{"compound": "monoclinic zirconium oxide", "system": "selenium at the oxygen position (Se_O), charge +3, spin 1/2, on the O site with 3 Zr at a mean 2.09 Å, about C1 symmetry, nucleus: Zr with 7 O at 2.03 to 2.30 Å and 1 Se at 3.54 Å, 3.54 Å from the atom with the most spin", "method": "HSE06", "remark": "this charge is never the stable one; the sign means little, as η is near 1", "CQ(⁹¹Zr) [MHz]": 25.9, "EFG asymmetry (Vxx − Vyy)/Vzz": 0.90}